First-principles data

Formula  Space group  System  Method  Remark  Result
cubic AgNiMg2  Fm-3m  -  MACE-MPA-0 (machine-learned potential)  -  lowest zone-center optical phonon frequency (negative if imaginary) 95.73 cm^-1
Y2GaAl4Si  Amm2  -  PBEsol  -  lowest zone-center optical phonon frequency (negative if imaginary) 124.4 cm^-1
orthorhombic Ni3Co4Ru  Pmm2  -  r²SCAN  doubtful  lowest zone-center optical phonon frequency (negative if imaginary) 62.31 cm^-1
tetragonal AlCa2LiSe4  I-4  -  PBEsol  -  lowest zone-center optical phonon frequency (negative if imaginary) 61.14 cm^-1; average high-frequency dielectric constant 4.591; directionally averaged long-wavelength refractive index 2.143; optical birefringence (extraordinary minus ordinary) -0.007
tetragonal Zn2Pt3Hf  P4/mmm  -  PET-MAD-S 1.6 (machine-learned potential)  doubtful: it relaxed to a cell whose proportions differ from the given one's by over 8%  lowest zone-center optical phonon frequency (negative if imaginary) 66.42 cm^-1
orthorhombic Nb5TaC6  Amm2  -  PET-OMat-S (machine-learned potential)  -  lowest zone-center optical phonon frequency (negative if imaginary) 71.35 cm^-1
tetragonal carbon dioxide  P42/mnm  -  LDA  -  lowest zone-center optical phonon frequency (negative if imaginary) 114.2 cm^-1
monoclinic SnAgAu4  C2/m  -  PET-MAD-S 1.6 (machine-learned potential)  -  lowest zone-center optical phonon frequency (negative if imaginary) 44.83 cm^-1
NaC9H7O7  P-1  -1% uniaxial strain along [001]  r²SCAN  -  lowest zone-center optical phonon frequency (negative if imaginary) 55.78 cm^-1; average high-frequency dielectric constant 2.615; directionally averaged long-wavelength refractive index 1.617
Zr2NbMn2  Immm  -  PBEsol  -  lowest zone-center optical phonon frequency (negative if imaginary) 131.7 cm^-1
tetragonal PbSr4S5  I4/m  -  PET-MAD-S 1.6 (machine-learned potential)  -  lowest zone-center optical phonon frequency (negative if imaginary) 33.27 cm^-1
YSc4Pt5  P4/mmm  -  MACE-MPA-0 (machine-learned potential)  -  lowest zone-center optical phonon frequency (negative if imaginary) 35.79 cm^-1
trigonal Hf4Si2CO  P-3m1  -  PBEsol  -  lowest zone-center optical phonon frequency (negative if imaginary) 64.19 cm^-1
orthorhombic Co3FeB4  Pmm2  -  MACE-MPA-0 (machine-learned potential)  -  lowest zone-center optical phonon frequency (negative if imaginary) 164.6 cm^-1
trigonal Hg2Cu2Mg3P4  P-3m1  -  PET-OMat-S (machine-learned potential)  -  lowest zone-center optical phonon frequency (negative if imaginary) 18.80 cm^-1
rhombohedral SiGe8C  R3m  -  MACE-MPA-0 (machine-learned potential)  -  lowest zone-center optical phonon frequency (negative if imaginary) 43.03 cm^-1